Simulation summary

compound & symmetry & case & theory & remark & result \\
\hline
magnesium tellurite molybdate & No. 18 & N atom occupying an O lattice site, 4c position, (x, y, z) = (0.23, 0.17, 0.21) & HSE06 & further charges may be stable & acceptor ionization energy (0/−) 1.35 eV; E_CBM - E(0/−) 2.84 eV \\
ordered Ga0.25Al0.75P & No. 215 & P antisite on the Ga site & HSE06 & - & E(2+/+) - E_VBM 1.25 eV; E_CBM - E(2+/+) 1.07 eV; E(+/0) - E_VBM 1.60 eV; donor ionization energy (+/0) 0.71 eV; acceptor ionization energy (0/−) 2.11 eV; E_CBM - E(0/−) 0.20 eV \\
strontium nitride fluoride & No. 227 & S atom occupying a N lattice site & HSE06 & - & E(+/0) - E_VBM 2.44 eV; donor ionization energy (+/0) 0.01 eV \\
Mg2CdZnO4 & I-42m & Li on Zn's site & r2SCAN with HSE06 band edges & further charges may be stable & acceptor ionization energy (0/−) 1.12 eV; E_CBM - E(0/−) 1.86 eV \\
zinc-blende ZnS & - & S antisite on the Zn site & DD-RSH-CAM & - & E(2+/+) - E_VBM 0.66 eV; E_CBM - E(2+/+) 3.42 eV; E(+/0) - E_VBM 1.12 eV; donor ionization energy (+/0) 2.96 eV; acceptor ionization energy (0/−) 2.54 eV; E_CBM - E(0/−) 1.55 eV \\
Sr2TeF2 & No. 139 & Te antisite on the F site & HSE06 & - & E(+/0) - E_VBM 0.57 eV; donor ionization energy (+/0) 2.55 eV; acceptor ionization energy (0/−) 0.70 eV; E_CBM - E(0/−) 2.42 eV \\
wurtzite-derived cadmium germanium nitride & - & Ge-site vacancy & HSE06 & further charges may be stable & E(2+/0) - E_VBM 1.62 eV; E_CBM - E(2+/0) 0.65 eV \\
tetragonal double perovskite Sr2GaSbO6 & - & Li atom occupying a Sr lattice site & r2SCAN with HSE06 band edges & further charges may be stable & acceptor ionization energy (0/−) 0.80 eV; E_CBM - E(0/−) 2.44 eV \\
Mg2VN3 & No. 36 & Ni atom occupying a Mg lattice site & HSE06 & - & E(+/0) - E_VBM 0.74 eV; donor ionization energy (+/0) 2.32 eV; acceptor ionization energy (0/−) 2.85 eV; E_CBM - E(0/−) 0.20 eV \\
ordered Mg0.5Zn0.5Se & No. 33 & Mg-site vacancy & r2SCAN+rVV10 with HSE06 band edges & - & E(−/2−) - E_VBM 1.58 eV; E_CBM - E(−/2−) 1.55 eV \\
parawollastonite (CaSiO3) & P21/c & interstitial Ca & HSE06 & further charges may be stable & E(2+/+) - E_VBM 5.90 eV; E_CBM - E(2+/+) 0.81 eV; E(+/0) - E_VBM 6.12 eV; donor ionization energy (+/0) 0.58 eV \\
Ge3O4 & No. 135 & O-site vacancy, 8g (0.33, 0.83, 0.25) & HSE06 & further charges may be stable & E(2+/+) - E_VBM 0.80 eV; E_CBM - E(2+/+) 2.38 eV; E(+/0) - E_VBM 1.26 eV; donor ionization energy (+/0) 1.92 eV; acceptor ionization energy (0/−) 2.27 eV; E_CBM - E(0/−) 0.91 eV \\
alpha-Al2O3 & R-3c & F on O's site next to Ge on Al's site & HSE06 & some electrons of F_O–Ge_Al(-3) may be the host's own; some electrons of F_O–Ge_Al(-4) may be the host's own & E(3−/4−) - E_VBM 7.42 eV; E_CBM - E(3−/4−) 0.69 eV \\
KCuZrSe3 & Cmcm & F on Se's site, site 8f at 0 0.38 0.55 & HSE06 & further charges may be stable & E(+/0) - E_VBM 1.01 eV; donor ionization energy (+/0) 0.00 eV \\
Li2Pt(IO3)6 & No. 143 & N atom occupying an O lattice site, Wyckoff 3d, x = 0.53, y = 0.39, z = 0.32 & r2SCAN with HSE06 band edges & - & E(3+/2+) - E_VBM 1.00 eV; E_CBM - E(3+/2+) 2.54 eV; E(2+/+) - E_VBM 1.28 eV; E_CBM - E(2+/+) 2.25 eV; E(+/0) - E_VBM 1.52 eV; donor ionization energy (+/0) 2.02 eV \\
ordered Hf0.75Zr0.25O2 & No. 121 & Co atom occupying a Hf lattice site, Wyckoff 4d, x = 0, y = 0.5, z = 0.25 & HSE06 & further charges may be stable & E(2−/3−) - E_VBM 5.68 eV; E_CBM - E(2−/3−) 0.50 eV \\
Mg5ZnO6 & C2/m & interstitial H & DD-RSH-CAM & - & E(+/−) - E_VBM 5.74 eV; E_CBM - E(+/−) 1.70 eV \\
Mg3Se2S & Cc & interstitial H & HSE06 & - & E(+/−) - E_VBM 2.09 eV; E_CBM - E(+/−) 1.76 eV \\
ThCl4 & I41/amd & O on Cl's site & DD-RSH-CAM & - & E(+/−) - E_VBM 1.95 eV; E_CBM - E(+/−) 4.82 eV \\
Ba5Re3O15Cl & No. 185 & O-site vacancy, 12d: 0.13, 0.39, 0.94 & DD-RSH-CAM & further charges may be stable & E(2+/+) - E_VBM 3.09 eV; E_CBM - E(2+/+) 2.63 eV; E(+/0) - E_VBM 4.19 eV; donor ionization energy (+/0) 1.53 eV \\
Ba2LaSbO6 & No. 148 & O-site vacancy & HSE06 & - & E(2+/0) - E_VBM 2.96 eV; E_CBM - E(2+/0) 2.90 eV \\
Ag2InAlTe4 & No. 82 & Mg atom occupying an In lattice site & HSE06 & - & acceptor ionization energy (0/−) 0.05 eV; E_CBM - E(0/−) 1.48 eV \\
LaYZn2As2O2 & No. 99 & Mg atom occupying an Y lattice site & HSE06 & - & acceptor ionization energy (0/−) 0.01 eV; E_CBM - E(0/−) 1.56 eV \\
BaTeS3 & Pnma & F on S's site, site 8d at 0.12 0.51 0.84 & HSE06 & - & E(+/−) - E_VBM 1.32 eV; E_CBM - E(+/−) 1.36 eV \\
CdGeAsP & No. 9 & H in an interstitial position & r2SCAN with HSE06 band edges & further charges may be stable & E(+/−) - E_VBM 0.95 eV; E_CBM - E(+/−) 0.07 eV \\
BaCa2ZnS4 & Cmcm & S vacancy, site 4a at 0 0 0 & r2SCAN with HSE06 band edges & further charges may be stable; The perfect crystal gains by a distortion that a defect or a carrier set off in another calculation, so it is probably unstable at 0 K, and these numbers are for the undistorted form & E(2+/+) - E_VBM 2.18 eV; E_CBM - E(2+/+) 0.87 eV \\
Sc6WO12 & No. 148 & Mn atom occupying a Sc lattice site & r2SCAN with HSE06 band edges & further charges may be stable & E(2+/+) - E_VBM 0.69 eV; E_CBM - E(2+/+) 3.97 eV; E(+/0) - E_VBM 2.09 eV; donor ionization energy (+/0) 2.57 eV; acceptor ionization energy (0/−) 3.19 eV; E_CBM - E(0/−) 1.47 eV \\
C16H15NO3S2 & No. 2 & O-site vacancy, Wyckoff site 2i, x = 0.31, y = 0.59, z = 0.28 & DD-RSH-CAM & - & acceptor ionization energy (0/−) 4.19 eV; E_CBM - E(0/−) 0.65 eV; E(−/2−) - E_VBM 4.39 eV; E_CBM - E(−/2−) 0.45 eV \\
anatase TiO2 & I41/amd & interstitial Li & HSE06 & - & E(+/0) - E_VBM 3.68 eV; donor ionization energy (+/0) 0.00 eV \\
sinoite (disilicon dinitride oxide) & - & complex formed by a N antisite on the O site and a B atom occupying a Si lattice site & PBE0 & - & E(2+/+) - E_VBM 0.81 eV; E(+/0) - E_VBM 1.27 eV; acceptor ionization energy (0/−) 2.24 eV; E(−/2−) - E_VBM 4.13 eV \\
UO2Cl2 & Pnma & Ta on U's site & HSE06 & - & E(+/−) - E_VBM 2.12 eV; E_CBM - E(+/−) 1.31 eV \\
SrCu2GeS4 & No. 154 & Cu antisite on the Ge site & HSE06 & - & acceptor ionization energy (0/−) 0.41 eV; E_CBM - E(0/−) 1.98 eV; E(−/2−) - E_VBM 0.92 eV; E_CBM - E(−/2−) 1.47 eV; E(2−/3−) - E_VBM 1.91 eV; E_CBM - E(2−/3−) 0.48 eV \\